First-principles data

According to r2SCAN meta-GGA, ZrCoRuSn in F-43m, No. 216 has a ratio of absorption cross-section to particle volume for a small sphere suspended in water at wavelengths of 400 to 700 nm of 7.0 μm²/μm³ and a ratio of absorption cross-section to particle volume for a small sphere suspended in water at wavelengths of 700 to 1350 nm of 4.4 μm²/μm³. According to r2SCAN meta-GGA, La5Co2Zn2 in Cmce, No. 64 has a ratio of absorption cross-section to particle volume for a small sphere suspended in water at wavelengths of 400 to 700 nm of 17 μm²/μm³ and a ratio of absorption cross-section to particle volume for a small sphere suspended in water at wavelengths of 700 to 1350 nm of 4.3 μm²/μm³. At the r2SCAN meta-GGA level, YSn in Pnma, No. 62 shows a ratio of absorption cross-section to particle volume for a small sphere suspended in water at wavelengths of 400 to 700 nm of 13 μm²/μm³ and a ratio of absorption cross-section to particle volume for a small sphere suspended in water at wavelengths of 700 to 1350 nm of 7.2 μm²/μm³. At the r2SCAN meta-GGA level, Sr2RhAg in P2_1/m, No. 11 shows a ratio of absorption cross-section to particle volume for a small sphere suspended in water at wavelengths of 400 to 700 nm of 21 μm²/μm³ and a ratio of absorption cross-section to particle volume for a small sphere suspended in water at wavelengths of 700 to 1350 nm of 6.4 μm²/μm³.